amorphous In-Ga mixed oxide with a molar In-to-Ga ratio of 1:2, Ga atom (bonded to 4 O; 2.70 Å from the defect) at an O vacancy holding one H (charge -1; as H on metal; the missing O was bonded to 3 Ga; nearest metals Ga at 1.9 Å, Ga at 2.1 Å, Ga at 2.4 Å, Ga at 2.7 Å and Ga at 3.4 Å) | HSE06 on r²SCAN geometries (remark: such values missed their lab check; a learned potential made the glass; it may ionize in a larger cell; metals trap two of the electrons, and in HSE06 such forms are almost never as stable as charge +1) | C_Q (e²qQ/h) of ⁷¹Ga -22.9 MHz
amorphous Ga-Zn mixed oxide with a molar Ga-to-Zn ratio of 2:1, Ga atom (bonded to 3 O; to 4 O without the defect; 1.84 Å from the defect) at an O vacancy (charge 0; the missing O was bonded to 2 Ga and 1 Zn; nearest metals Zn at 1.5 Å, Ga at 1.6 Å, Ga at 1.8 Å, Ga at 3.1 Å and Ga at 3.3 Å) | LAK on r²SCAN geometries (remark: such values missed their lab check; a learned potential made the glass) | C_Q (e²qQ/h) of ⁷¹Ga 21.3 MHz
amorphous In-Ga mixed oxide with a molar In-to-Ga ratio of 1:5, Ga atom (bonded to 4 O at 1.80 to 1.90 Å), defect-free quenched configuration #6 | LAK on r²SCAN geometries (remark: such values missed their lab check; a learned potential made the glass; the sign means little, as η is near 1) | C_Q (e²qQ/h) of ⁷¹Ga -19.2 MHz
amorphous Ga2O3, Ga atom (bonded to 5 O at 1.86 to 2.04 Å), defect-free, quenched sample 5 | LAK on r²SCAN geometries (remark: such values missed their lab check; a learned potential made the glass) | C_Q (e²qQ/h) of ⁷¹Ga -13.2 MHz
amorphous In-Ga-Zn oxide (In:Ga:Zn = 1:4:1), Ga atom (bonded to 5 O; 2.89 Å from the defect) at an O vacancy holding one H (charge -1; as H on metal; the missing O was bonded to 2 Ga; nearest metals Ga at 1.9 Å, Ga at 2.3 Å, Zn at 2.6 Å, Ga at 2.9 Å and Zn at 3.0 Å) | LAK on r²SCAN geometries (remark: such values missed their lab check; a learned potential made the glass; metals trap two of the electrons, and in HSE06 such forms are almost never as stable as charge +1) | C_Q (e²qQ/h) of ⁷¹Ga 10.1 MHz
amorphous Ga-Zn mixed oxide with a molar Ga-to-Zn ratio of 5:1, Ga atom (bonded to 5 O at 1.86 to 2.00 Å), defect-free quenched configuration #3 | r²SCAN with semicore states (remark: such values missed their lab check; a learned potential made the glass) | C_Q (e²qQ/h) of ⁷¹Ga 23.0 MHz